DFT results

ZrNbC2 (P4/mmm) / PBEsol (remark: doubtful) / ΔH_mix relative to ZrC (Fm-3m) and NbC (Fm-3m): 9.521 meV per atom